First-principles data

crystal & system & theory & remark & Ead (negative = bound) [eV] \\
\hline
O₂ adsorbed on Ru(0001) with a precoverage of 2.9 PF₃ nm⁻² & 1.02 nm² cell & r2SCAN+rVV10//rev-vdW-DF2 & the same calculation in rev-vdW-DF2 missed its lab check on clean surfaces; an adsorbed state may be short-lived & -2.18 \\